Computed values

* single Ag atom adsorbed on clean TiN(100): r2SCAN+rVV10 (remark: the program warned about an electronic state) distance to the nearest Ti atom (at the easiest hop's saddle) 2.67 Å, height above the clean surface's outermost atom (at the easiest hop's saddle) 2.60 Å, Bader charge (at the easiest hop's saddle) -0.41 e, magnitude of its Hirshfeld spin moment (at the easiest hop's saddle) 0.00 μB
* a single Ir adatom on Ir(111) with Ti in a quarter of its top layer: r2SCAN+rVV10 (remark: the added element's arrangement is assumed) distance to the nearest Ti atom (at its lowest site) 2.34 Å, height above the clean surface's outermost atom (at its lowest site) 1.75 Å, Bader charge (at its lowest site) -0.38 e, magnitude of its Hirshfeld spin moment (at its lowest site) 0.35 μB
* single Ru adatom on one layer of pseudomorphic Ti on Ta(110): DFT-PBEsol (remark: the added element's arrangement is assumed) distance to the nearest Ti atom (at its lowest site) 2.29 Å, height above the clean surface's outermost atom (at its lowest site) 1.55 Å, Bader charge (at its lowest site) -1.24 e, magnitude of its Hirshfeld spin moment (at its lowest site) 0.00 μB
* a single Ni adatom on Ti(0001): DFT-PBEsol (remark: the program warned about an electronic state) distance to the nearest Ti atom (at its lowest site) 2.35 Å, height above the clean surface's outermost atom (at its lowest site) 1.60 Å, magnitude of its Hirshfeld spin moment (at its lowest site) 0.01 μB
* a single Ru adatom on Cu(100) with Ti in a quarter of its top layer: DFT-PBEsol (remark: the adatom is metastable, as it's lower once it enters or rearranges the surface; the added element's arrangement is assumed) distance to the nearest Ti atom (at its lowest site) 1.99 Å, height above the clean surface's outermost atom (at its lowest site) 1.33 Å, Bader charge (at its lowest site) -0.40 e, magnitude of its Hirshfeld spin moment (at its lowest site) 0.02 μB